First-principles data

rhombohedral bismuth telluride (R-3m, No. 166), I_Te, on the 3a site with 6 Bi neighbours at a mean 3.27 Å by HSE06 (remark: a further charge may be stable; this method missed its lab check) → highest stable charge 1 e, lowest stable charge 0.00 e
the reaction SiBr2N(CH3)2* → SiBrN(CH3)2* + Br* on Si-terminated Mo5Si3(110) by r2SCAN+rVV10//rev-vdW-DF2 (remark: not checked against measurements) → reaction energy (each species adsorbed separately) -0.73 eV
one H2 molecule on free-standing graphene with a four-atom hole (one C and its three neighbours) by transition-state theory on r2SCAN+rVV10 (remark: not checked against measurements; rough, by a factor of ten or more; no tunnelling) → log10 of the rate of crossing the barrier through the sheet in s⁻¹ (per opening, from the gas at 1 bar, 25 °C) -13.9, log10 of the prefactor for crossing the barrier through the sheet in s⁻¹ (per opening, from the gas at 1 bar, 25 °C) 3.9, log10 of the rate of crossing the barrier through the sheet in s⁻¹ (per opening, from the gas at 1 bar, 400 °C) -2.5, log10 of the prefactor for crossing the barrier through the sheet in s⁻¹ (per opening, from the gas at 1 bar, 400 °C) 5.3
pristine (-111) facet of m-ZrO2, C atom (in C3H7O; bonded to H, O and 2 C) of reacted Ti(OiPr)4 (split into C9H21O3Ti (on O and Zr) and C3H7O (on Zr)), coverage 0.56 per nm² by HSE06 ΔSCF on r2SCAN+rVV10 geometries (remark: not checked against measurements; other products may be lower) → core-level C 1s binding-energy shift (relative to C bonded to H, O and 2 C in gaseous Ti(OiPr)4) -0.73 eV
(0001)-oriented α-Al2O3 with a hydroxylated surface (15.3 bridging OH sites/nm²), band of the symmetric C-H stretch of CH2 bonded to C and Ru (2 modes per cell) at the reacting site after the step Ru(dmbd)(CO)3 → Ru(dmbd)(CO)2* + CO (dmbd = 2,3-dimethylbutadiene), 1.4 nm² cell by r2SCAN+rVV10 (remark: such values missed their lab check in r2SCAN+rVV10; the product may have lower forms) → harmonic wavenumber of the band's lowest mode 3068 cm-1, harmonic wavenumber of the band's highest mode 3074 cm-1
aqueous conversion of [Cu(H2P2O7)(H2O)2]⁻ (distorted T-shaped, singlet, ligand bound by 1 phosphoryl O, protonated at phosphoryl O ×2) to [Cu(H2P2O7)(H2O)3]⁻ (tetrahedral, singlet, ligand bound by 1 phosphoryl O, protonated at phosphoryl O ×2), balanced by liquid water; ligand, in any protonation state: pyrophosphate by PBE0-D3(BJ)/SMD//B3LYP-D4 with no outer waters (remark: not checked against measurements) → standard Gibbs energy change at 25 °C 12.0 kJ/mol
amorphous In-Zn-O with In:Zn = 2:1, O atom (bonded to 4 In; 2.48 Å from the defect) at an O vacancy (charge 0; the missing O was bonded to 3 In and 1 Zn; nearest metals In at 1.6 Å, Zn at 1.8 Å, In at 2.0 Å, In at 2.9 Å and In at 3.7 Å) by LAK on r2SCAN geometries (remark: such values missed their lab check; a learned potential made the glass; includes a lasting rearrangement of the glass) → quadrupole coupling C_Q of ¹⁷O -1.85 MHz
gas-phase dissociative ionization e⁻ + Ti(OMe)4(OMe2) → Ti(OMe)4 + Me2O⁺ + 2 e⁻ by ωB97M-V//ωB97X-D3(BJ) (remark: not checked against measurements) → thermochemical threshold energy at 0 K 10.12 eV
a 4-atom Zn cluster on α-cristobalite SiO2(101) with 4.9 single silanols per nm², lowest flat-lying form by r2SCAN+rVV10 (remark: the flat form isn't level) → shortest Zn-Zn distance within the cluster 2.60 Å, shortest distance to a surface H atom 2.67 Å, net Bader charge on the cluster 0.16 e, net Hirshfeld spin moment on the cluster 0.0 μB, adhesion energy against the free cluster frozen in this shape (positive if bound) 0.70 eV
amorphous multicomponent oxide with In, Ga and Zn cations in a mole ratio of 2:1:1, Zn atom (bonded to 4 O; 2.53 Å from the defect) at interstitial H (charge +1; as a hydroxyl; nearest metals Zn at 2.5 Å, In at 2.6 Å, Zn at 2.7 Å, Ga at 2.9 Å and Zn at 2.9 Å) by r2SCAN (remark: not checked against measurements; a learned potential made the glass; includes a lasting rearrangement of the glass; without the cell's charged background, about 0.2 eV higher per unit of positive charge; with the core hole its sign may differ) → initial-state Zn 1s binding-energy shift (relative to its element's mean in the defect-free film) -0.14 eV, initial-state Zn 1s binding-energy shift (relative to the same atom without the defect) 0.15 eV
initially bare Si(100), with buckled dimers (p(2×2)), after adding 13.5 F per nm², one impact of a neutral 15 eV Ar atom, incident along the normal, on a line that passes 0.72 Å from F 1.0 Å above the top and 1.81 Å from Si 0.2 Å below the top, slab at 0 K by r2SCAN molecular dynamics (remark: not checked against measurements; one trajectory, not a mean) → kinetic energy of the reflected Ar 0.95 eV, share of its energy that the reflected Ar keeps 6.3 %, exit angle of the reflected Ar (from the normal) 51 degrees, scattering angle of the reflected Ar (from its incident direction) 129 degrees
Zn/Sn co-doped zinc-blende AlN (12.5% Zn and 12.5% Sn, as fractions of cation sites), stress-free, one quasi-random Al36Zn6Sn6N48 cell by LDA (remark: not checked against measurements) → energy relative to the wurtzite phase -3.4 meV per formula unit
added Si atom in a-Ru46W28N26, relaxed from the largest voids, mean over sites by r2SCAN (remark: a learned potential made the glass) → Bader charge of Si (at the easiest hop's saddle) 1.18 e, Bader volume of Si (at the easiest hop's saddle) 10.8 Å³, magnetic moment of Si (at the easiest hop's saddle) 0 μB, distance from Si to its nearest atom (at the easiest hop's saddle) 1.97 Å
B on Si's site with added H near the interface of pseudomorphic Si0.75Ge0.25 on Si(001), 0.7 Å into the Si0.75Ge0.25 from interface 1 by r2SCAN (remark: one site in one model; not checked against measurements) → binding energy (positive if bound) relative to a free H atom (Fermi level at the VBM of Si0.75Ge0.25) 1.92 eV, binding energy (positive if bound) relative to a free H atom (Fermi level at mid-gap of Si0.75Ge0.25) 1.63 eV, binding energy (positive if bound) relative to a free H atom (Fermi level at the CBM of Si0.75Ge0.25) 1.35 eV
amorphous In-Ga-O with In:Ga = 3:1, O atom (neighbours In at 2.04 Å (which has 5 O), In at 2.12 Å (6 O), In at 2.21 Å (6 O)), defect-free, quenched sample 8, 1 eV broadening, energy scale calibrated to ZnO's measured peak by r2SCAN with half a core hole (remark: such values missed their lab check; a learned potential made the glass) → onset of the O K-edge absorption (where the cross-section reaches 0.25 Mb) 530.85 eV, centroid of the O K-edge absorption (over 528 to 548 eV) 538.45 eV, peak energy of the O K-edge absorption (1st of 3 peaks) 532.8 eV, peak energy of the O K-edge absorption (2nd of 3 peaks) 537.7 eV, peak energy of the O K-edge absorption (3rd of 3 peaks) 545.2 eV
clean, distorted cubic TaN(100) surface, surface N atom (bonded to 5 Ta, and to Si of the adsorbate; 0.7 Å below the adsorbate-free surface's top heavy atom) beside intact adsorbed SiF4, coverage 0.65 per nm² by r2SCAN+rVV10 (remark: the thin slab distorts; the surface is metastable, as it has a lower form; partly dissociated, with a bond stretched by over 18%) → shortest bond length N-Ta 2.15 Å, longest bond length N-Ta 2.34 Å, bond length N-Si (to the adsorbate) 2.20 Å